Compound  Space group  Case  Functional  Remark  Specific surface energy [J m⁻²]  experiment
N4 Sr1 V4  I4/m, no. 87  (130) face  r2SCAN  -  1.50  -
B2 Be2 Mn1 Zr1  P-3m1, no. 164  (01-12) face  r2SCAN  -  2.51  -
B2O3  Cmc21  (100) surface  r2SCAN  -  0.50  B2O3 (phase not stated): mean surface energy = 0.096 J/m² (solid)
Mg2ZrSe4  Cmmm  (010) surface  r2SCAN+rVV10  -  0.51  -
Fe5 Ga1 Mn2 N8  Cmm2, no. 35  (021) face  r2SCAN  -  1.69  -
jacobsite (MnFe2O4)  -  (100) face  r2SCAN+U  -  1.29  -
Mn6 Pd1 Ta1  Amm2, no. 38  (001) face  r2SCAN  -  1.68  -
B6 Ga1 Mn22  Imm2, no. 44  (110) face  r2SCAN  -  1.82  -
Ga1 Nb1 V2  P4_2/mmc, no. 131  (101) face  r2SCAN  -  2.27  -
Zn2SnSb2  Cmcm  (010) surface  r2SCAN+rVV10  -  0.55  -
Fe1 N5 Sr2 Ti2  Immm, no. 71  (107) face  r2SCAN  -  1.30  -
Mn6IrGa  Fm-3m  (100) surface  r2SCAN  -  1.74  -
ordered LaMn2Ge0.5Si0.5C  Amm2, no. 38  (001) face  r2SCAN  -  1.47  -
Co1 Cu1 Fe2  P4/mmm, no. 123  (102) face  r2SCAN  -  2.19  -
Al1 Fe1 Mn2 Ti2  Cmcm, no. 63  (110) face  r2SCAN  -  2.10  -
In2 Sn1 Te1  R3m, no. 160  (01-12) face  r2SCAN+rVV10  perhaps lowered by a distortion  0.47  -
SrTa2H7  I41md  (112) surface  r2SCAN  -  1.00  -
ordered CrSeI0.5Br0.5  P3m1, no. 156  (10-14) face  r2SCAN+rVV10  may be polar  0.49  -
Ca3Si4  P63/m  (21-30) surface  r2SCAN  -  1.02  -
K1 Nd1 O12 P4  P2_1, no. 4  (010) face  r2SCAN  perhaps lowered by a distortion  0.85  -
Ge1 Mn1 Ni1  F-43m, no. 216  (111) face  r2SCAN  -  1.37  -
Br4 C1 Cs5  P-1, no. 2  (101) face  r2SCAN  -  0.15  -
Co3Si5  I4/m  (132) surface  r2SCAN  -  1.78  -
Cr1 Gd1 Mn1 O6 Sr1  P2_1, no. 4  (11-2) face  r2SCAN+U  -  1.43  -
HfNbMn4  P63mc  (0001) surface  PBEsol  -  3.19  -
Br2 Sr1  Pbca, no. 61  (100) face  r2SCAN  -  0.29  -
Ag2 O3 Se1  P2_1/c, no. 14  (102) face  r2SCAN  -  0.38  -
Bi3 In5 Sn1  P-43m, no. 215  (310) face  r2SCAN+rVV10  -  0.53  -
Mn1 Pd1  P2_1/c, no. 14  (12-1) face  r2SCAN  -  1.49  -
Al3 Ca2 Mn1  P6_3/mmc, no. 194  (20-21) face  r2SCAN  -  1.07  -
Ba2 Ir1 Ni1 O6  R-3m, no. 166  (0001) face  r2SCAN  -  0.89  -
Br2 Cl4 O1 Ru2  C2/m, no. 12  (401) face  r2SCAN+rVV10  -  0.17  -